At the r2SCAN+rVV10 level, glassy Zn$_{16.5}$Ge$_{11.8}$Si$_{7.9}$In$_{3.1}$O$_{60.6}$ (remark: a learned potential made the glass) shows a specific heat capacity in the harmonic approximation at 100 K of 0.226 kJ/(kg K), a specific heat capacity in the harmonic approximation at 150 K of 0.326 kJ/(kg K), a specific heat capacity in the harmonic approximation at 200 K of 0.403 kJ/(kg K), a specific heat capacity in the harmonic approximation at 250 K of 0.464 kJ/(kg K), a specific heat capacity in the harmonic approximation at 300 K of 0.511 kJ/(kg K) and a specific heat capacity in the harmonic approximation at 400 K of 0.576 kJ/(kg K).